HSE (33% exact exchange) defect energies in mass action predicts that SnSe grown at 510 °C with anion share 1, incorporating 35% SnS and 10^19.86 sodium atoms per cm³ (remark: in holes, at the solubility limit) has a log₁₀(doping limit/cm⁻³) of 19.70.
r²SCAN+rVV10 gives the (010) surface of TlInO2Cl2 in P2/c an ionization potential (semilocal DFT) of 7.91 eV and an electron affinity χ from a semilocal functional of 6.10 eV.
DFT-r2SCAN gives WMo7N12 in Cm a density of 8.51 g cm⁻³, a cohesive energy (E_coh) of 5.75 eV atom⁻¹ and a DOS(EF) of 0.05 per eV per atom.
RPBE gives the (101) surface of LaNiSn in Pnma (remark: on (101), nearest to Ni) an activation barrier Ea for dissociating gaseous N2 on the surface, calculated with the RPBE functional of 0.88 eV, a dissociation barrier of adsorbed N2 (RPBE) of 1.52 eV, a RPBE transition-state energy for N2 dissociation of 0.88 eV and a RPBE dissociative adsorption energy of N2 (adjacent fragments) of 0.20 eV.
DFT-r2SCAN predicts that H2 Na1 O4 V1 in P212121 has a calculated energy gap of 3.86 eV.
VASP (PBE, rigid bands) gives Cl|Si3|NC at +1.5% strain with 16×10¹² holes per cm² a Stark shift ΔEg of -9 meV, a VG of -2.37 V and a capacitive effective thickness of 1.59 nm.
DFT-r2SCAN predicts that As1 Te1 U1 in P4/nmm has a formation energy from the elements of -1.01 eV atom⁻¹.
Our DFT code (LDA) predicts that fluorine on the (111) silicon face of zinc-blende SiC has an energy change upon grafting of -1.19 eV per site and an ionization potential of 8.41 eV.
As measured, BaCu2S2 (Pnma) has a band gap of 2.3 eV (α). DFT-HSE06 predicts that BaCu2S2 in Pnma has a calculated minimum direct band gap of 2.03 eV.
DFT-PBEsol predicts that In2PAs grown anion-first on AlGa3Sb4 that is strained by −0.4% has a barrier strain magnitude of 1.95 %.
r²SCAN+rVV10 gives Br8 Cd3 Tl2 in R-3m a volume per atom of 33.3 Å3/atom.
Our DFT code (PBEsol) predicts that Si: silicon with 1 C and 1 Si added, in charge state +2, structure 393008 has an energy change from the start of 0.11 eV.
HSE06+D3 gives I1 In1 O6 Zn1 in P42nm a formation energy from the elements of -0.96 eV atom⁻¹.
r²SCAN+rVV10 gives Cs3CdH5 in I4/mcm a formation energy from the elements of -0.29 eV atom⁻¹.
DFT-r2SCAN gives Ba2 Ca1 H6 in P-62m a density of 3.77 g cm⁻³, a ΔE vs. competing phases of 32 meV atom⁻¹ and a cohesive energy (E_coh) of 2.86 eV atom⁻¹.
r²SCAN, of the electrons alone, at long wavelengths gives S2 Zn1 in Pa-3 a refractive index n of 2.746 and a double refraction of 0.000.
r²SCAN+rVV10 gives chalcopyrite Ga2SbAs a magnetic moment per atom of 0.00 μB/atom.
DD-r²SCANH with spin-orbit coupling predicts that Br6 Tl2 Zr1 in P4/mnc has a lowest direct band-to-band transition energy minus band gap in DD-r2SCANH of 0.12 eV.
RPBE harmonic vibrations gives Pd3Ag/Pt(111) at −1.5% strain, 120 °C a CO–metal stretching vibration frequency in the atop geometry of 444 cm⁻¹ and a C–O stretch frequency of on-top CO of 2052 cm⁻¹.
DFT-r2SCAN predicts that Cd1 La4 Ni2 Sn1 in Pmc21 has a magnetic moment per atom of 0.00 μB/atom.
Experiment gives Hg1 O4 S1 (rhombic, Pmn21) a density of 6.47 g/cm³ (293 K). r²SCAN+rVV10 gives Hg1 O4 S1 in I41/amd a density of 6.40 g cm⁻³ and a cohesive energy (E_coh) of 3.65 eV atom⁻¹.
In experiments on Ca2 O7 P2 (phase not stated), the optical gap is 8.3 eV. DD-r²SCANH gives Ca2 O7 P2 in P21/c a calculated energy gap of 9.74 eV.
r²SCAN+rVV10 gives Ba1 O5 Os1 in P4 a magnetic moment per atom of 0.00 μB/atom.
r²SCAN+rVV10 gives As2 H1 Rb2 Ti2 in I4/mmm a formation energy from the elements of -0.71 eV atom⁻¹.